Compound  Symmetry  Theory  Remark  Effective mass of electrons [m_0]
In2 O6 Sn1 Zn1  R3, #146  r2SCAN meta-GGA  -  0.20
Au2 Ba4 O4 S4 Sr1  Immm, #71  TASK  -  0.47
K2InTlI6  R3  DFT (PBEsol)  -  0.49
H6 K2 Pd1  Fm-3m, #225  DFT (PBEsol)  -  0.58
F2 O3 Sr4  C2/m, #12  HLE17  -  0.55
Cs1 H2 I1  Pmmn, #59  r2SCAN+D3(BJ)  -  1.14
Cd1 K2 O4 Ti1  I-4, #82  DFT-LDA  -  0.68
CsRbHgGeSe4  I222  DFT (PBEsol)  -  0.45
Mg1 O4 Se1  Pmn2₁, #31  r2SCAN+D3(BJ)  -  0.51
Li1 Rh1 Se2  P-3m1, #164  MS2  doubtful  0.54
TiSiC2  P63mc  r2SCAN+rVV10  -  0.39
Br1 Cl2 Cs4 H1  P2/m, #10  DFT (PBEsol)  doubtful  0.67
ScAlO3  R-3  TM  -  2.53
Ba1 Mg1 O8 Si2 Zn2  P-3, #147  r2SCAN meta-GGA  -  0.40
Ba1 Cd1 Li2 Sb2  C2/m, #12  r2SCAN meta-GGA  doubtful: the gap is so narrow that the bands may be inverted  0.35
Ag1 B1 Hg2 Se4  Pmn2₁, #31  r2SCAN meta-GGA  -  0.06